Computed values

When a Nb atom (bonded to H and 5 Cl) of intact adsorbed NbCl5 on Si(100)-(2×1) with the dangling bond of every dimer atom saturated by one H (coverage = 0.85/nm2) is calculated with r2SCAN+rVV10, the bond length Nb-H is 2.03 Å, the shortest bond length Nb-Cl is 2.26 Å, the longest bond length Nb-Cl is 2.33 Å and the height above the adsorbate-free surface's top heavy atom is 3.2 Å.